First-principles data

According to GW (G₀W₀@PBE), MgHgCdS3 [P3m1] has a calculated band gap of 1.33 eV.
According to DFT-LDA, Cd1 In1 N1 [P4/nmm, no. 129] has a calculated band gap of 0.00 eV.
At the MS1 level, C4 Si1 Ti2 W1 [P3m1, no. 156] shows a calculated band gap of 0.00 eV.
At the HSE level, Sn3Sb6Te11Se [Cm] shows a calculated band gap of 0.52 eV.
At the GW (G₀W₀@r2SCAN) level, Ag1 Hg1 I1 S1 [Pmma, no. 51] (+2.4% (001) biaxial strain, out-of-plane dimension fixed) shows a calculated band gap of 2.37 eV.
At the rev-vdW-DF2 level, As1 Br1 Se1 [P3m1, no. 156] shows a calculated band gap of 1.00 eV.
At the HSE level, Hg3Sn2S2Te3 [R3m] shows a calculated band gap of 0.00 eV.
According to DFT-LDA, Bi2 O8 Sr3 [R3̄m, no. 166] has a calculated band gap of 1.27 eV.
According to HSE, Na3NO3Se [R3c] (on the lattice of Ag3NO3Se) has a calculated band gap of 3.98 eV.
At the PBEsol+DMFT level, MnFe2Al [I4/mmm] shows a calculated band gap of 0.00 eV.
At the HSE level, Hf1 S2 Se2 Sn1 [C2/m, no. 12] (remark: doubtful) shows a calculated band gap of 0.30 eV.
According to GGA-PBEsol, SnCd4S3Se2 [C2/m] has a calculated band gap of 0.00 eV.
At the HSE06@PBE level, As2 Cd2 Sr1 [P3̄m1, no. 164] (ε = +1.6% along [0001], all other strain components zero) shows a calculated band gap of 0.72 eV.
At the GLLB-SC level, C10 F8 [P2₁/c, no. 14] (P = 0.5 GPa) shows a calculated band gap of 4.42 eV.
At the r²SCAN level, CdZnO2 [I41/amd] (at 10 GPa) shows a calculated band gap of 0.60 eV.
According to HSE, Al6 Co4 Ni1 Rh1 [Imm2, no. 44] (under uniaxial strain of -0.5% in the [001] direction) has a calculated band gap of 0.00 eV.
According to GGA-PBEsol, Cd1 Pb4 S3 Se2 [I4/mmm, no. 139] (ε = +2.4% along [001], all other strain components zero) (remark: doubtful: the gap is so narrow that the bands may be crossed or inverted) has a calculated band gap of 0.11 eV.
According to r²SCAN, Mg1 Mn1 O6 Te1 [P312, no. 149] (remark: not the ground state) has a calculated band gap of 2.18 eV.
According to r²SCAN, Cu3 Hf2 Pt3 [Pmmm, no. 47] has a calculated band gap of 0.00 eV.
At the HSE level, As2 Ga1 In4 P3 [Imm2, no. 44] (biaxially strained by -1% in the (001) plane) shows a calculated band gap of 1.00 eV.
According to HSEsol, YSbSe3 [Cc] has a calculated band gap of 0.65 eV.
According to B3LYP, downeyite (selenium dioxide) (+4.5% [110]/[001] shear strain) has a calculated band gap of 5.34 eV.
At the HISS level, Ge1 In2 Mg1 N4 [Pmm2, no. 25] shows a calculated band gap of 1.32 eV.
According to r²SCAN, Co1 Cu1 Ti4 [P4/mmm, no. 123] (biaxially strained by -1% in the (110) plane) has a calculated band gap of 0.00 eV.